DFT results

Q: What does DFT (r2SCAN) give for Co₂TiIn (Fm3̄m)?
A: The Raman shift of the strongest line above 50 cm⁻¹ is 208 cm-1 and the frequency of the highest optical mode at q = 0 neglecting LO–TO splitting is 246 cm-1.